| formula | symmetry | method | bulk modulus [GPa] |
|---|---|---|---|
| AgLi2LaBi2 | P-3m1 | optB86b-vdW | 46 |